With r2SCAN+rVV10, we obtain for ZnIn4P4S (space group R3m, #160) an elastic constant (C11) of 121 GPa, an elastic constant (C12) of 48.7 GPa, an elastic constant (C13) of 40.7 GPa, an elastic constant (C33) of 130 GPa, an elastic constant (C44) of 28.4 GPa and an elastic constant (C14) of -10.9 GPa.
Calculations on Mg2WO5 (space group Cmcm, #63) with r2SCAN yield an elastic constant (C44) of 62.7 GPa, an elastic constant (C55) of 81.2 GPa and an elastic constant (C66) of 29.0 GPa.